Calculated properties

compound & space group & system & method & remark & result \\
\hline
Al$_3$GaSb$_4$ & Amm2 & - & r2SCAN & - & transverse elastic wave velocity in the polycrystal 2.708 km/s; θ$_D$ from the mean sound velocity 290.0 K \\
ZrSeTe & - & 2D sheet & HSE06 & doubtful: this k-mesh is coarse for a metal & conduction band minimum below the vacuum level 4.69 eV \\
lutetium tantalate (LuTaO$_4$) & P-4m2 & - & PBE0 & - & calculated lowest direct band-gap energy E$_{dir}$ 5.226 eV \\
Zr$_2$SrPbO$_6$ & P4/mmm & - & HSE06@PBE & - & calculated energy band gap 4.45 eV \\